DFT results

| Compound | System | Functional | Remark | Reaction energy per molecule (from the uncoated surface and the gas, negative if favourable) [eV] | Reaction energy per area (from the uncoated surface and the gas, negative if favourable) [eV/nm²] | Work function of the uncoated surface [eV] |
|---|---|---|---|---|---|---|
| bare Cu(100) | ordered monolayer of the phosphonic acid C12H27O3P (R-PO(OH)2 → RPO3H* + ½ H2, R = dodecyl), 4.51 molecules per nm², 2 per cell | rev-vdW-DF2 | not checked against measurements | -2.68 | -12.1 | 4.81 |